- HfO2 (Pca21), Ti on Hf's site next to a vacancy of O, charge -1, spin 1/2, on the O site with 4 Hf at a mean 2.18 Å, about C1 symmetry, nucleus: O with 1 Ti at 1.99 Å and 2 Hf at 2.06 to 2.10 Å, 1.99 Å from the atom with the most spin: DD-PBE0 on HSE06 geometries (remark: the electron may be partly the host's own) ¹⁷O A_iso 4.30 MHz, electron–nuclear dipolar coupling constant T for ¹⁷O (A∥ = A_iso + 2T) -0.87 MHz, nuclear quadrupole coupling constant of ¹⁷O 1.61 MHz, net spin within the atom's Voronoi cell -0.001 electrons
- monoclinic ZrO2, defect pair of C on the O site and Mg on the Zr site (C_O–Mg_Zr), charge -1, spin 1/2, on the O site with 3 Zr at a mean 2.09 Å, about C1 symmetry, nucleus: O with 4 Zr at 2.05 to 2.28 Å, 2.59 Å from the atom with the most spin: DD-PBE0 on HSE06 geometries (remark: this charge is never the stable one) ¹⁷O A_iso -12.5 MHz, electron–nuclear dipolar coupling constant T for ¹⁷O (A∥ = A_iso + 2T) -3.08 MHz, nuclear quadrupole coupling constant of ¹⁷O -1.08 MHz, net spin within the atom's Voronoi cell 0.021 electrons
- corundum (Al2O3), defect pair of Cl on the O site and interstitial O (Cl_O–O_i), charge 0, spin 1/2, about C1 symmetry, nucleus: O with 4 Al at 1.78 to 2.03 Å, 2.2 Å from the atom with the most spin: DD-PBE0 on HSE06 geometries (remark: this charge is never the stable one) ¹⁷O A_iso -23.6 MHz, electron–nuclear dipolar coupling constant T for ¹⁷O (A∥ = A_iso + 2T) -5.77 MHz, nuclear quadrupole coupling constant of ¹⁷O 1.99 MHz, net spin within the atom's Voronoi cell 0.031 electrons